Calculated properties

SiC (P63mc), P on Si's site at the C core of the Frank partial of vacancy type, 4H polytype, Burgers vector 1/4[0001], line along ⟨11-20⟩, fault plane (0001), lowest core structure found, one defect per 12.3 Å of line by DFT-r2SCAN => distance between P and its closest neighboring atom at the core, charge +1 1.72 Å, net atomic charge of P at the dislocation core from Löwdin population analysis, charge state +1 1.34 e, distance from the dislocation core center to the most stable site, q = +1 2.3 Å, Voronoi excess volume, before segregation, of its most favourable core site at charge +1 -10.8 %